GGA-PBEsol run on Au3Pd4 (I4/mmm) finished: average DOS within approximately ±0.2 eV of the Fermi level = 1.012 states/eV per atom
r²SCAN run on Ag4CuAuBi2Te8 (I-4m2), cell parameters taken from Ag4CuAuV2Te8 finished: average DOS within approximately ±0.4 eV of the Fermi level = 0.636 states/eV per atom
r²SCAN run on pyrochlore yttrium ruthenate, -1% biaxial strain parallel to (001) finished: volumetric mass density = 6.297 g/cm³, average nearest-neighbor distance ⟨dNN⟩ = 2.049 Å, shortest center-to-vertex distance in the O coordination polyhedron = 1.994 Å, longest O–X distance (X = first-shell neighbor) = 2.192 Å, out-of-plane strain normal to (001) = 0.874 %
r²SCAN run on IrCr2SbO8 (Cmmm), -1.5% [001] uniaxial strain (remark: doubtful) finished: magnetization M = 0.33 μB per atom